First-principles data

gaseous Zr(NEt2)4⁺, doublet, cation of: tetrakis(diethylamido)zirconium by ωB97X-D3(BJ) => shortest distance from the central zirconium atom to a ligand nitrogen atom 2.002 Å, longest Zr–N distance from the central atom to a ligand 2.302 Å, θ_min(N–Zr–N) 101 °, θ_max(N–Zr–N) 115 °
gaseous Zr(NMe2)4(py), py: pyridine by PBE0-D3(BJ) => shortest Zr-N bond in the coordination sphere of the central atom 2.056 Å, longest Zr–N distance from central atom to ligand 2.539 Å, central Zr atomic charge from intrinsic atomic orbitals 1.38 e, net atomic charge of the central zirconium atom by Bader partitioning 2.43 e